| crystal | space group | system | method | result |
|---|---|---|---|---|
| monoclinic SrCaSn(PO4)2 | P21/m | Mössbauer signal from 119Sn nuclei | r2SCAN meta-GGA | isomer shift against CaSnO3 or SnO2 (Sn) 2.94 mm/s; quadrupole splitting (Sn) 2.68 mm/s; field gradient Vzz (Sn) -32.4 ×10²¹ V/m²; field gradient's asymmetry (Sn) 0.03 |
| C10H12N8S2Zn | C2/c | - | r²SCAN+rVV10 | volume 11.6 Å³/atom |
| orthorhombic Cs2KGaSb2 | Ibam | Mössbauer signal from 121Sb nuclei | r²SCAN+rVV10 | isomer shift against InSb (Sb) 0.54 mm/s; quadrupole coupling (Sb) 11.53 mm/s; field gradient Vzz (Sb) -26.3 ×10²¹ V/m²; field gradient's asymmetry (Sb) 0.35 |
| Mg3Ag6Zn | P21/m | - | r2SCAN meta-GGA | states at the Fermi level 0.27 per eV per atom |
| orthorhombic SrPtAl | Pbcm | - | r2SCAN meta-GGA | interband ε2 (3 eV) 10; interband ε2 (5 eV) 4.9 |
| monoclinic InZr2Te4 | P2/m | - | r²SCAN+rVV10 | calculated band gap 0.00 eV |
| CaRuRhP2 | I-4m2 | - | r2SCAN meta-GGA | states at the Fermi level per eV per atom of its element (Ca 3d) 0.29; states at the Fermi level per eV per atom of its element (Ru 4d) 0.51; states at the Fermi level per eV per atom of its element (Rh 4d) 0.32; states at the Fermi level per eV per atom of its element (P 3p) 0.21 |
| tetragonal Ca2RuSnN | P4/mmm | - | r2SCAN meta-GGA | volume 19.7 Å³/atom |
| tetragonal Sr2PtZn3Al4 | P-4m2 | - | r2SCAN meta-GGA | volume 20.4 Å³/atom |
| monoclinic CaCo(AsO4)F | C2/c | - | r²SCAN+U | gap slope with pressure 11.8 meV/GPa; calculated gap slope with log volume -1.06 eV; calculated least direct gap slope with log volume -1.12 eV; log moment slope with log volume 0.02; hydrostatic bulk modulus 89.9 GPa |
| Mg2Rh3Zn | Cmmm | - | r2SCAN meta-GGA | volume 14.2 Å³/atom |
| rhombohedral Tb2Fe17C3 | R-3m | - | r2SCAN meta-GGA | site moments without 4f moments (Tb) -0.11 μB; site moments without 4f moments (C) -0.14 μB |
| hexagonal La3Si5 | P-62c | - | r2SCAN meta-GGA | mean Bader charge (La) 1.40 e; mean Bader charge (Si) -0.84 e |
| orthorhombic Au3As | Pmmn | - | r2SCAN meta-GGA | bulk modulus 75 GPa |
| BaIrCuZn | R3m | - | r2SCAN meta-GGA | quadrupole coupling size (Cu) 38.0 MHz; highest NQR line (Cu) 19.0 MHz; field gradient Vzz (Zn) 10.2 ×10²¹ V/m²; field gradient's asymmetry (Zn) 0.00; quadrupole coupling size (Zn) 30.1 MHz; highest NQR line (Zn) 9.04 MHz |
| orthorhombic Fr2AgF4 | Cmce | - | r²SCAN shifted to the HSE06 gap | refractive index at long wavelengths 1.74; electronic permittivity 3.01; refractive index at 589 nm 1.84; birefringence at long wavelengths 0.078; birefringence at 589 nm 0.185; onset of direct absorption at 1 per μm 3.00 eV |